Computed values

Crystal, Symmetry, Theory, Result
KBrCl6, C2/m, r²SCAN+rVV10, volume per atom 30 Å3/atom
Rb3Mg2MnCl9, P-3m1, r²SCAN+U+rVV10, E above hull 2 meV per atom; crystal density 3.02 g/cm3
Nb12PtSn3, Pmmm, r²SCAN, volume per atom 18 Å3/atom
Ca6CeTe8, Fm-3m, r²SCAN+rVV10, volume per atom 34 Å3/atom